Simulation summary

Formula	Case	Functional	Remark	Result
W(110) (clean surface)	reaction [C4H9S]* + Mo(C6H6)2 → [C4H9S]Mo(C6H6)* + C6H6 at a full inhibitor layer of butanethiol (bound by BuSH → C4H9S* + ½ H2; 6.1 per nm²), less one molecule per cell,, 1.48 nm² periodic slab model	rev-vdW-DF2//r2SCAN+rVV10	not checked against measurements; a spectator ligand has slipped on or left its metal; a structure isn't fully relaxed; the reference layer relaxed to a lower form	reaction energy before product desorption, relative to the separated reactants 1.16 eV
amorphous HfO2 with 6.7 OH/nm²	reaction O-H* + Hf(NMe2)4 → O-Hf(NMe2)3* + HNMe2 (Hf(NMe2)4 = tetrakis(dimethylamido)hafnium) at a full inhibitor layer of hexanethiol (bound by HexSH + OH* → C6H13S* + H2O; 4.2 per nm²), less one molecule per cell,, 10 Pa gas pressure, 1.19 nm² cell	transition-state theory on HSE06-D3(BJ)//r2SCAN+rVV10	not checked against measurements; from a constrained structure, not a true saddle; one patch of a glass that a learned potential made; the separated products may be too high; the top may be a constrained point on the way into the layer; with estimated vibrations	lg(r_net / s⁻¹) per site, competing pathways excluded, T = 150 °C -13.9; lg(r_net / s⁻¹) per site, competing pathways excluded, T = 250 °C -12.3
Ru(0001) (clean surface)	reaction Cu(hfac)2 → Cu(hfac)* + hfac* (Cu(hfac)2 = bis(hexafluoroacetylacetonato)copper) at a full inhibitor layer of aniline (bound by aniline → C6H6N* + ½ H2; 1.9 per nm²), less one molecule per cell,, 10 Pa gas pressure, 1.57 nm² cell	transition-state theory on r2SCAN+rVV10	not checked against measurements; from a constrained structure, not a true saddle; with estimated vibrations	lg(r_net / s⁻¹) per site, competing pathways excluded, T = 150 °C 4.1; lg(r_net / s⁻¹) per site, competing pathways excluded, T = 250 °C 4.0; lg(r_net / s⁻¹) per site, competing pathways excluded, T = 350 °C 3.9
pristine (100) surface of TiN	reaction InMe3 → InMe2* + Me* (InMe3 = trimethylindium) at a full inhibitor layer of aniline (bound by aniline → C6H6N* + ½ H2; 4.5 per nm²), less one molecule per cell,, 10 Pa gas pressure, 1.78 nm² cell	transition-state theory on rev-vdW-DF2//r2SCAN+rVV10	not checked against measurements; its electronic state is in doubt; with estimated vibrations	base-10 logarithm of the unimolecular rate constant from the adsorbed state in s⁻¹ at 250 °C 2.7
amorphous Si3N4 surface with 4.3 NH2 nm⁻² and 4.3 NH nm⁻²	reaction [C8H17O3P]H* + HfCl4 → [C8H17O3P]HfCl3* + HCl at a full inhibitor layer of octylphosphonic acid (bound by OctPO3H2 + NH2* → PC8H18O3* + NH3; 4.3 per nm²), 1.16 nm² periodic slab model	rev-vdW-DF2//r2SCAN+rVV10	not checked against measurements; a chelated product may be lower; its edge-sharing tetrahedra may be unusually reactive; one patch of a glass that a learned potential made; the slab has a lower form	reaction energy from the separated reactants to the separated products 0.93 eV
bare Cu(111)	reaction [C2F3O2]* + Ru(tmm)(CO)3 → [C2F3O2]Ru(tmm)(CO)2* + CO (Ru(tmm)(CO)3 = tricarbonyl(trimethylenemethane)ruthenium) at a full inhibitor layer of CF3COOH (bound by CF3COOH → C2O2F3* + ½ H2; 6.1 per nm²), 1.48 nm² cell, gas at 10 Pa	transition-state theory on r2SCAN+rVV10	not checked against measurements; a higher saddle may lie on the way; a spectator ligand has slipped on or left its metal; with estimated vibrations	log10 of the attempt frequency for reaction from the adsorbed state in s⁻¹ at 250 °C 12.6; base-10 logarithm of the unimolecular rate constant from the adsorbed state in s⁻¹ at 250 °C -13.4; log10 γ (γ = reaction probability per collision) at 250 °C -28.8
non-crystalline SiO2 with an areal fluorine density of 4.1 atoms nm⁻²	reaction F* + MoOCl4 → Cl* + MoOFCl3, 1.45 nm² periodic slab model	r2SCAN+rVV10	one patch of a glass that a learned potential made; the slab has a lower form	Mo–F separation at the saddle point for the bond that forms 2.00 Å; Cl–Si separation at the saddle point for the bond that forms 2.12 Å; dTS(F–Si) of the bond cleaved in the reaction 2.16 Å; dTS(Mo–Cl) of the bond cleaved in the reaction 2.76 Å; lower limit of the transition-state imaginary frequency 88 cm^-1; ZPE correction to the transition-state energy, relative to the separated reactants 0.00 eV
Si(100)-(2×1), with one H on each dimer atom	tetraisopropoxohafnium adsorbed, 2.36 nm² cell	r2SCAN+rVV10	-	shortest distance from the molecule's Hf to the surface's H 3.42 Å
Mo(110) (clean surface)	reaction Ru(cymene)(chd) → C16H21Ru* + H* (by C-H scission; Ru(cymene)(chd) = (1,3-cyclohexadiene)(p-cymene)ruthenium), 10 Pa gas pressure, 1.12 nm² cell	transition-state theory on rev-vdW-DF2//r2SCAN+rVV10	this method missed its lab check on sticking probabilities; crowded by its periodic images; the adsorbed molecule has a nearly broken bond	activation energy of the reaction from the adsorbed state, from the local Arrhenius slope at 250 °C 1.53 eV; base-10 logarithm of the unimolecular rate constant from the adsorbed state in s⁻¹ at 250 °C -2.0
amorphous MoO3 with 4.1 OH per nm² (a model of molybdenum's native oxide), carrying the product of O-H* + MoO2(acac)2 → O-MoO2(acac)* + Hacac	reaction MoO2(acac)* + H2 → (MoO2(acac)·H2)* (with its H-H bond parted), 1.46 nm² cell	rev-vdW-DF2//r2SCAN+rVV10	not checked against measurements; from a constrained structure, not a true saddle; one patch of a glass that a learned potential made; the precursor's own reaction is doubtful	ETS − EIS, with the adsorbed state as initial state (IS) 1.78 eV; ETS relative to the separated reactants 1.70 eV
hydroxylated wurtzite ZnO(0001), with 5.6 bridging OH per nm²	tricarbonyl(trimethylenemethane)ruthenium adsorbed, 1.08 nm² cell	rev-vdW-DF2//r2SCAN+rVV10	not checked against measurements; a lower, reacted state exists; includes a rearrangement of the surface; the polar slab has an unscreened field	E_ads of the molecule (negative = bound) -0.46 eV